{"formula": "amorphous InGaZnO4 of low density (4.75 g/cm³)", "case": "In atom (neighbours O at 2.05, 2.06, 2.08, 2.15 and 2.24 Å; nearest metal Ga at 2.78 Å), defect-free, quenched sample 5", "xc": "HSE06 ΔSCF on r²SCAN geometries", "remark": "not checked against measurements; a learned potential made the glass", "In 3d XPS binding energy shift vs. the mean over In atoms in the defect-free film [eV]": 0.18}